Mg<sub>2</sub>Cd<sub>2</sub>HgTe<sub>5</sub> (space group No. 44), under biaxial strain of +1.6% in the (100) plane by DFT (PBEsol) => energy relative to the unstrained cell 3.318 meV/atom, mean in-plane stress, positive in tension 0.980 GPa
BaS<sub>3</sub> (space group No. 41) by DFT (PBEsol) (remark: without LO-TO splitting) => highest zone-center phonon 470 cm-1
In4GaP2Sb3 (space group R3m) by DFT (r2SCAN) => volume 30.0 Å³/atom
NbPdSi (space group No. 189) by DFT (r2SCAN) (remark: doubtful) => resistivity at 300 K 252.5 μΩ cm
Ag<sub>2</sub>AuCoO<sub>4</sub> (space group No. 6) by PBEsol+U => largest spin moment on one atom 1.747 μB
Zr6CSb (space group R-3) by HISS+SOC => volume 20.8 Å³/atom
MgRh<sub>5</sub> (space group No. 189) by hybrid DFT (HSE06) => density of states within about 0.2 eV of the Fermi level 0.593 states/eV per atom
Sr<sub>2</sub>GeO<sub>4</sub> (space group No. 11) by DFT (r2SCAN) => lowest optical phonon at the zone centre (negative if imaginary) -33.21 cm⁻¹, mean electronic relative permittivity 3.076, long-wavelength refractive index (mean over directions) 1.754
Mg<sub>2</sub>CdPt<sub>3</sub>Zn<sub>2</sub> (space group No. 71) by r²SCAN+rVV10 => calculated band gap 0.00 eV
Sr<sub>2</sub>BiSbO<sub>6</sub> (space group No. 148) by DFT (PBEsol) (remark: doubtful: the cell and its end members may not have kept one structure) => energy of mixing from SrBiO3 and SrSbO3 in the R-3 structure -121.2 meV/atom
ordered Ga<sub>0.5</sub>Al<sub>0.5</sub>N (space group No. 59), +3% shear, axes [010] and [001] by DFT (r2SCAN) => calculated band gap 2.77 eV
La<sub>4</sub>Ti<sub>3</sub>O<sub>12</sub> (space group No. 148), under biaxial strain of +2.4% in the (11-20) plane by DFT (PBEsol) => static dielectric constant 89.0